Simulation summary

We ran PBEsol on tetragonal Al6P5As [P-4m2] (+1.6% [001] uniaxial strain) (remark: without LO-TO splitting) and found that its highest zone-center phonon frequency is 473 cm⁻¹.

We ran PBEsol on trigonal IrAg2CuAl4 [P3m1] (+0.8% [11-20] uniaxial strain) (remark: without LO-TO splitting) and found that its highest zone-center phonon frequency is 377 cm⁻¹.